Calculated properties

| Crystal | Space group | Functional | Remark | Result |
|---|---|---|---|---|
| hexagonal Er2CoAl3 | P63/mmc | r²SCAN | 4f moments left out | maximum local magnetic moment 1.23 Bohr magnetons; saturation magnetization 0.00 T; magnitude of the spin polarisation P at the Fermi energy 0.00 %; min(E_non-FM) − EFM -18 meV per magnetic atom |
| tetragonal Cu2CdBr4 | I-42m | r2SCAN+rVV10 | - | net magnetic moment μ 0.00 μ_B/atom |